Calculated properties

## ordered In$_{0.5}$Ga$_{0.5}$F$_3$ (space group P$\bar{3}$1c, No. 163), neutral In antisite on the Ga site, supercell of 48 atoms
optB88-vdW results
calculated widest gap in the density of states around E$_F$: 4.375 eV
calculated highest occupied to lowest unoccupied eigenvalue gap: 4.375 eV

## CuGaSn2O6 (space group R3), Bi substituting for Sn (site 2 of 2), 1 in 8
BEEF-vdW results
near-Fermi-level density of states (DOS, window half-width ≈ 0.4 eV): 0.472 states/eV per atom

## ScHf3N2 (space group P-3m1), neutral H interstitial, 36-atom cell, from the pure elements
HSE06 results
remark: doubtful: it includes the strain energy of another functional's geometry
defect formation energy: -1.16 eV

## Cs$_3$K$_2$AuAs$_2$ (space group R$\bar{3}$m, No. 166), neutral Au antisite on the As site, vs. pure elements, 32 atoms/cell
r²SCAN+D4 results
defect formation energy: 2.18 eV

## Zn$_2$SiF$_8$ (space group C2/m, No. 12), (010) slab, 9.7 Å thin film
r²SCAN+D3(BJ) results
electron affinity (EA): 4.34 eV

## Ni$_2$AgSi, slab cut parallel to the (110) plane, thickness t ≈ 8 Å (ordered-cell indices)
r2SCAN results
calculated band gap E$_g$: 0.00 eV

## tetragonal SiS$_2$
vdW-DF-cx results
calculated widest gap in the density of states around E$_F$: 3.057 eV
calculated highest occupied to lowest unoccupied eigenvalue gap: 3.057 eV

## Pd$_4$NiIn$_5$ (space group P4/mmm, No. 123)
PBEsol results
remark: without LO-TO splitting
highest Γ-point phonon frequency: 171 1/cm